formula, symmetry, method, enthalpy of formation [eV atom⁻¹]
PrRh3B, Pm-3m, r²SCAN, -0.7
CaGe2P2, P4_2mc, r²SCAN, -0.5